Simulation summary

According to PBEsol, AlNi2Cu5 (C2/m) has a reflectance R at λ = 589 nm of 61.10 %, a refractive index at 589 nm of 2.092, an absorption index k at 589 nm of 3.457, a refractive index at 193 nm of 1.215 and an absorption index k at 193 nm of 1.855. According to r2SCAN, Mn2FeGaN (P4/mmm) has a reflectance R at λ = 589 nm of 43.37 %, a refractive index at 589 nm of 3.128, an absorption index k at 589 nm of 2.248, a refractive index at 193 nm of 1.282 and an absorption index k at 193 nm of 2.223. According to r2SCAN, Ta5MoSi2 (P-4m2) has a reflectance R at λ = 589 nm of 55.31 %, a refractive index at 589 nm of 3.823, an absorption index k at 589 nm of 3.310, a refractive index at 193 nm of 1.907 and an absorption index k at 193 nm of 2.618. At the TM level, ordered Hf0.5Zr0.5PtPd2 (P4/mmm) shows a reflectance R at λ = 589 nm of 62.77 %, a refractive index at 589 nm of 5.845, an absorption index k at 589 nm of 3.993, a refractive index at 193 nm of 1.143 and an absorption index k at 193 nm of 2.181. At the OFR2 level, VZrCN (P4mm) shows a reflectance R at λ = 589 nm of 42.29 %, a refractive index at 589 nm of 2.764, an absorption index k at 589 nm of 2.234, a refractive index at 193 nm of 2.054 and an absorption index k at 193 nm of 1.918. At the mBEEF level, WMo4Si3 (I4/mcm) shows a reflectance R at λ = 589 nm of 51.16 %, a refractive index at 589 nm of 3.666, an absorption index k at 589 nm of 2.873, a refractive index at 193 nm of 2.262 and an absorption index k at 193 nm of 2.169. At the PBEsol level, Sr2HgGe (Pm-3m) (remark: doubtful) shows a reflectance R at λ = 589 nm of 53.37 %, a refractive index at 589 nm of 1.888, an absorption index k at 589 nm of 2.803 and an absorption index k at 193 nm of 1.447. According to OFR2, YSc2Au3 (P4/mmm) has a reflectance R at λ = 589 nm of 41.12 %, a refractive index at 589 nm of 1.483, an absorption index k at 589 nm of 1.977, a refractive index at 193 nm of 1.559 and an absorption index k at 193 nm of 2.419. According to r2SCAN, Hf3In (P63/mmc) has a reflectance R at λ = 589 nm of 49.30 %, a refractive index at 589 nm of 2.863, a refractive index at 193 nm of 1.681 and an absorption index k at 193 nm of 2.046. At the LDA level, ordered CdS0.8Se0.2 (I4/m) (ε_[001] = +2%, uniaxial) shows a reflectance R at λ = 589 nm of 32.66 %, a refractive index at 589 nm of 3.654, an absorption index k at 589 nm of 0.213, a refractive index at 193 nm of 1.458 and an absorption index k at 193 nm of 2.025. According to G0W0+BSE, monoclinic Ba2BiTaO6 has a reflectance R at λ = 589 nm of 16.74 % and a refractive index at 589 nm of 2.385. At the r2SCAN level, Mn2CuGaN (P4/mmm) (remark: not the ground state) shows a reflectance R at λ = 589 nm of 51.89 %, a refractive index at 589 nm of 2.803, an absorption index k at 589 nm of 2.974, a refractive index at 193 nm of 1.481 and an absorption index k at 193 nm of 1.913. At the MGGAC level, TaRh (Pm-3m) (on the lattice of ScRh) shows a reflectance R at λ = 589 nm of 30.48 %, a refractive index at 589 nm of 2.035, an absorption index k at 589 nm of 1.581, a refractive index at 193 nm of 1.073 and an absorption index k at 193 nm of 2.878. At the LDA level, CaInSn4 (Immm) (in the SrInSn4 lattice) shows a reflectance R at λ = 589 nm of 75.20 %, a refractive index at 589 nm of 2.053, an absorption index k at 589 nm of 4.878, a refractive index at 193 nm of 0.358 and an absorption index k at 193 nm of 1.908. At the LDA level, SnTe (F-43m) shows a reflectance R at λ = 589 nm of 30.87 %, a refractive index at 589 nm of 3.165, an absorption index k at 589 nm of 0.983, a refractive index at 193 nm of 0.976 and an absorption index k at 193 nm of 1.566. In experiments on SnTe (Fm-3m), the refractive index is 6.5. According to r2SCAN, Ta2TiWCo8 (P-4m2) (remark: doubtful: two programs disagree under PBEsol) has a reflectance R at λ = 589 nm of 59.03 %, an absorption index k at 589 nm of 3.701 and an absorption index k at 193 nm of 2.344. At the PBEsol level, MoRu5 (Cmmm) (under 1.5 GPa) shows a reflectance R at λ = 589 nm of 71.23 %, a refractive index at 589 nm of 3.666, an absorption index k at 589 nm of 5.403, a refractive index at 193 nm of 0.751 and an absorption index k at 193 nm of 2.597. At the PBEsol level, CdZn5 (Cmmm) shows a reflectance R at λ = 589 nm of 92.75 %, a refractive index at 589 nm of 0.572, an absorption index k at 589 nm of 5.391, a refractive index at 193 nm of 0.143 and an absorption index k at 193 nm of 1.823. According to r2SCAN, CaRhPtSi2 (I-4m2) has a reflectance R at λ = 589 nm of 54.57 %, a refractive index at 589 nm of 2.101, an absorption index k at 589 nm of 2.981, a refractive index at 193 nm of 1.758 and an absorption index k at 193 nm of 1.685. At the HSE06 level, ordered Ba0.5Sr0.5O2 (C2/m) (under 4 GPa) shows a reflectance R at λ = 589 nm of 9.255 %, a refractive index at 589 nm of 1.875, an absorption index k at 589 nm of 0.000, a refractive index at 193 nm of 2.077 and an absorption index k at 193 nm of 0.071. According to PBEsol, AuZn5 (Cmmm) has a reflectance R at λ = 589 nm of 85.05 %, a refractive index at 589 nm of 1.293, an absorption index k at 589 nm of 5.416 and an absorption index k at 193 nm of 1.851. According to HSE06+BSE, orthorhombic MgSiN2 (Pna21) (at 4 GPa) has a reflectance R at λ = 589 nm of 13.04 % and a refractive index at 589 nm of 2.131. At the PBEsol level, Cd2La3YO8 (Amm2) (in the Mg2La3YO8 lattice) shows a reflectance R at λ = 589 nm of 16.87 %, a refractive index at 589 nm of 2.394, an absorption index k at 589 nm of 0.017, a refractive index at 193 nm of 2.484 and an absorption index k at 193 nm of 1.253. At the PBEsol level, Hf2Co2Zn (Immm) shows a reflectance R at λ = 589 nm of 55.54 % and a refractive index at 193 nm of 1.346. According to PBEsol, V2Sn (Cmcm) (in the V2Al lattice) has a reflectance R at λ = 589 nm of 55.85 %, a refractive index at 589 nm of 3.949, a refractive index at 193 nm of 1.795 and an absorption index k at 193 nm of 2.326. At the r2SCAN level, Mg4IrPtAl2 (P-6m2) (under 6 GPa) shows a reflectance R at λ = 589 nm of 42.96 %, a refractive index at 589 nm of 2.771, an absorption index k at 589 nm of 2.283 and an absorption index k at 193 nm of 1.760. At the r2SCAN level, PdAuAg2In6 (P2) shows a reflectance R at λ = 589 nm of 80.73 %, a refractive index at 589 nm of 1.558, an absorption index k at 589 nm of 5.079, a refractive index at 193 nm of 0.653 and an absorption index k at 193 nm of 1.669. According to WC, Cu4FeAl5 (P4/mmm) has a reflectance R at λ = 589 nm of 69.54 %, a refractive index at 589 nm of 2.898, an absorption index k at 589 nm of 4.782, a refractive index at 193 nm of 1.079 and an absorption index k at 193 nm of 2.209. According to PBEsol, Hg2Cd2S3Te (Cm) has a reflectance R at λ = 589 nm of 27.98 %, a refractive index at 589 nm of 3.067, an absorption index k at 589 nm of 0.703, a refractive index at 193 nm of 2.028 and an absorption index k at 193 nm of 1.754. At the revTPSS level, Ta3SnO8 (P2) shows a reflectance R at λ = 589 nm of 18.77 %, a refractive index at 589 nm of 2.487, an absorption index k at 589 nm of 0.295, a refractive index at 193 nm of 1.950 and an absorption index k at 193 nm of 1.628. According to PBEsol, Cd3PbS3Se (P4/mmm) has a reflectance R at λ = 589 nm of 41.37 %, a refractive index at 193 nm of 1.264 and an absorption index k at 193 nm of 1.770. At the WC level, Sc2FeIn (P4/mmm) shows a reflectance R at λ = 589 nm of 52.17 %, a refractive index at 589 nm of 3.664, an absorption index k at 589 nm of 2.981, a refractive index at 193 nm of 0.905 and an absorption index k at 193 nm of 2.087.